BiRuTcO6 [R3] | r²SCAN | formation enthalpy: -1.23 eV/atom
Cu2(OH)3Cl [C2/m] | r²SCAN | max. atomic moment: 0.70 Bohr magnetons | μ_0M_s: 0.00 T | ferromagnetic stabilization energy relative to the lowest competing magnetic order: -22 meV per magnetic atom
Ba3TaVO8 [#147] | r²SCAN | formation enthalpy: -3.22 eV/atom
Ca5SbAs2 [I4/mcm] | PBE | net magnetization: 0.12 μB/atom
CeGd2Pt2 [#148] | r²SCAN | net magnetization: 3.32 μB/atom
ThTa4C5 [#166], non-spin-polarized | r²SCAN | density: 13.75 g/cm^3 | E_coh: 8.18 eV/atom | DOS at E_F: 0.304 per eV per atom
ordered Ba0.5Sr0.5Cl2O2 [#31] | r²SCAN | density: 3.43 g/cm^3 | E_hull (compound itself excluded from the hull): 37 meV atom⁻¹ | E_coh: 3.75 eV/atom
Ni9H [I4/mmm] | r²SCAN (remark: the magnetic order is undecided) | max. atomic moment: 0.84 Bohr magnetons | μ_0M_s: 0.74 T | spin polarization ratio at the Fermi energy (absolute value): 76 % | ferromagnetic stabilization energy relative to the lowest competing magnetic order: 2 meV per magnetic atom